Formula	Space group	System	Method	Remark	Result
In3BP4	P-43m	-	MS2	-	calculated smallest direct gap 1.136 eV
ordered Sn0.5Si0.5O2	P2	under uniaxial strain of -1% in the [010] direction	PBEsol	-	volume 14 Å³/atom
PbMg4SeTe4	R3m	-	PBEsol	-	volume 34 Å³/atom
BaNi2GeAs	C2/m	-	PBEsol	-	formation energy -0.6 eV/atom
laffittite (AgHgAsS3)	-	+0.8% (010) biaxial strain	r2SCAN	-	energy relative to the unstrained cell 0.466 meV/atom; mean in-plane stress, positive in tension 0.465 GPa
CdZnS2	P-4m2	-4.5% uniaxial strain along [100]	GW (G0W0 from PBE)	-	calculated smallest direct gap 2.042 eV
Ca2MnNiO6	P4/mmm	-	PET-OMat-S (machine-learned potential)	-	volume 11 Å³/atom
TaNbAsP	P3m1	+1.2% shear strain between [11-20] and [0001]	MACE-MPA-0 (machine-learned potential)	-	energy relative to the unstrained cell 1.040 meV/atom; shear stress 1.700 GPa
Pt2NiCu3	Cm	(001) biaxial strain, ε∥ = -3%, ε⊥ = 0	PBEsol	doubtful: the average over energy may be far from the value at the Fermi level itself, and can even change the other way	density of states within about 0.2 eV of the Fermi level 0.682 states/eV per atom
Cd6ZnS7	I-4m2	-	Stillinger-Weber (force field)	-	elastic constant C44 39.26 GPa
AgIn	P-6m2	under uniaxial strain of +0.75% in the [11-20] direction	r2SCAN	without LO-TO splitting	highest zone-center phonon frequency 148 cm-1
Hf2CN	R-3m	under uniaxial strain of +0.75% in the [0001] direction	revPBE	-	calculated band gap 0.0 eV